Computed values

formula, space group, method, result
Ga17SbO18(AsO4)6, P1, r2SCANh, calculated E_gap 2.5 eV
BaAg2Ge2, I4/mmm, r²SCAN, modulus of rigidity (G) 35 GPa; Young's modulus 88 GPa